## zincblende AlSb, V_Sb⁰, in the antimony-rich limit, using a cell of 32 atoms
LDA results
remark: doubtful: it includes the strain energy of another functional's geometry
defect formation enthalpy ΔHf: 4.17 eV

## ZrSSe in P3m1, neutral S vacancy, 27-atom cell, from the pure elements
SevenNet-l3i5+D3(BJ) (machine-learned potential) results
defect formation enthalpy ΔHf: 3.09 eV

## rhombohedral ordered Ga₀.₅Al₁.₅O₃ in R3, Oᵢ⁰, 40-atom cell, μi = μi(pure element)
GGA-PBEsol results
defect formation enthalpy ΔHf: 3.38 eV

## rhombohedral LaRbS₂ in R3̄m, La_Rb⁰, biaxially strained by -2% in the (0001) plane, supercell of 28 atoms, pure-element chemical potentials
GGA-PBE results
defect formation enthalpy ΔHf: 0.48 eV

## Si3C2 in R-3m, neutral C vacancy (site 2 of 2), 40-atom cell, Si-rich
GGA-PBE results
defect formation enthalpy ΔHf: 3.28 eV

## orthorhombic FeNaN in Cmc2₁, V_Na⁰, -1% biaxial epitaxial strain on (101̄0) (ordered-phase indexing), 24-atom simulation cell, elemental phases as reference
PET-OMat-S (machine-learned potential) results
defect formation enthalpy ΔHf: 0.38 eV

## tetragonal NiPtCoFe in P4/mmm, Pt_Fe⁰, 32-atom cell, μi = μi(pure element)
GGA-PBE results
defect formation enthalpy ΔHf: 0.41 eV

## rhombohedral GaInSc₂O₆ in R3, Ga_In⁰, 40-atom cell, μi = μi(pure element)
GGA-PBE results
remark: doubtful: it includes the strain energy of another functional's geometry
defect formation enthalpy ΔHf: -0.90 eV

## trigonal ordered HfS₀.₅Se₁.₅ in P3m1, S_Se⁰ (site 3 of 3), 24-atom cell, μi = μi(pure element)
PBE+D3(BJ) results
defect formation enthalpy ΔHf: -0.55 eV

## trigonal WSeTe in P3m1, Te_Se⁰ (site 3 of 4), 36-atom cell, μi = μi(pure element)
PET-MAD-S 1.6 (machine-learned potential) results
remark: doubtful: it includes the strain energy of another functional's geometry
defect formation enthalpy ΔHf: 0.84 eV

## triclinic Mo₆Ti in P1̄, V_Mo⁰ (next to 8 Mo), in the titanium-rich limit, using a cell of 28 atoms
PET-OMAD-S (machine-learned potential) results
defect formation enthalpy ΔHf: 3.10 eV

## rutile RuO₂, Hᵢ⁰, in the oxygen-rich limit, using a cell of 24 atoms
MACE-MPA-0 (machine-learned potential) results
defect formation enthalpy ΔHf: -0.47 eV

## cubic IrNbTa₂ in Fm3̄m, V_Ta⁰, 32-atom cell, μi = μi(pure element)
r²SCAN results
defect formation enthalpy ΔHf: 3.53 eV

## 1T-PtSe₂, Fᵢ⁰, in the selenium-rich limit, using a cell of 27 atoms
PBE+D3(BJ) results
defect formation enthalpy ΔHf: 0.05 eV

## trigonal NbYBe₂Si₂ in P3̄m1, V_Y⁰, 24-atom cell, μi = μi(pure element)
GGA-PBEsol results
remark: doubtful: it includes the strain energy of another functional's geometry
defect formation enthalpy ΔHf: 5.50 eV

## MgPbO2 in P4mm, neutral Pb vacancy, 32-atom cell, from the pure elements
LDA results
remark: doubtful: it includes the strain energy of another functional's geometry
defect formation enthalpy ΔHf: 3.14 eV

## monoclinic ordered Sn₀.₁Ge₀.₂Si₀.₇ in Cm, V_Si⁰ (site 7 of 7), 30-atom cell, μi = μi(pure element)
SevenNet-l3i5 (machine-learned potential) results
defect formation enthalpy ΔHf: 1.91 eV

## monoclinic Ti₄ZrHfN₆ in C2/m, V_Ti⁰ (site 1 of 2), 24-atom cell, μi = μi(pure element)
LDA results
remark: doubtful: it includes the strain energy of another functional's geometry
defect formation enthalpy ΔHf: 4.36 eV

## trigonal In₄Te₂SeS in P3m1, V_Te⁰ (site 2 of 2), 32-atom cell, μi = μi(pure element)
PBE+D3 results
remark: doubtful: it includes the strain energy of another functional's geometry
defect formation enthalpy ΔHf: 1.60 eV

## BiSbTe3, neutral Te-on-Bi antisite in a sheet, 35-atom cell, from the pure elements
GGA-PBE results
defect formation enthalpy ΔHf: 1.33 eV

## AgSn2 in Fm-3m, neutral Sn interstitial, 24-atom cell, Ag-rich
PET-OMat-S (machine-learned potential) results
defect formation enthalpy ΔHf: 0.70 eV

## In3Ga4As7 in Cm, neutral As vacancy (site 1 of 7), 42-atom cell, from the pure elements
GGA-PBEsol results
remark: doubtful: it includes the strain energy of another functional's geometry
defect formation enthalpy ΔHf: 2.24 eV

## 1T-TiSe₂ in P3̄m1, Tiᵢ⁰, in the titanium-rich limit, using a cell of 27 atoms
LDA results
remark: doubtful: it includes the strain energy of another functional's geometry
defect formation enthalpy ΔHf: -2.22 eV

## tetragonal Cu₃Pd in P4/mmm, V_Cu⁰ (site 1 of 2), (001) biaxial strain ε = -2%, 32-atom cell, Pd-rich limit
r2SCAN+rVV10 results
remark: doubtful: it includes the strain energy of another functional's geometry
defect formation enthalpy ΔHf: 1.20 eV

## tetragonal ordered Sn₀.₂₅Ge₀.₇₅ in P4̄m2, Sn_Ge⁰ (next to 4 Ge), in the germanium-rich limit, using a cell of 32 atoms
LDA results
defect formation enthalpy ΔHf: -0.17 eV

## CaSeO4 in I41/a, neutral Ca vacancy, 24-atom cell, from the pure elements
GGA-PBEsol results
defect formation enthalpy ΔHf: 11.14 eV

## NbS2 in P63/mmc, neutral S vacancy, 24-atom cell, S-rich
optB86b-vdW results
remark: doubtful: it includes the strain energy of another functional's geometry
defect formation enthalpy ΔHf: 2.65 eV

## chalcopyrite AlCuSe₂, Al_Se⁰, 32-atom cell, μi = μi(pure element)
SevenNet-l3i5 (machine-learned potential) results
defect formation enthalpy ΔHf: 3.25 eV

## monoclinic Sn₁₅Os₃O₁₄ in Cm, Cuᵢ⁰, 32-atom cell, μi = μi(pure element)
SevenNet-0 (machine-learned potential) results
defect formation enthalpy ΔHf: 1.06 eV

## monoclinic Al₂LiNaO₄ in C2/m, Na_Li⁰, 32-atom cell, μi = μi(pure element)
GGA-PBEsol results
defect formation enthalpy ΔHf: 0.79 eV

## orthorhombic Ti₆CN₅ in Cmmm, V_Ti⁰ (site 4 of 4), 24-atom cell, μi = μi(pure element)
PET-OMAD-S (machine-learned potential) results
defect formation enthalpy ΔHf: 4.98 eV

## cubic Hf₃GeO₈ in P4̄3m, V_Hf⁰, 24-atom cell, μi = μi(pure element)
GGA-PBE results
defect formation enthalpy ΔHf: 16.48 eV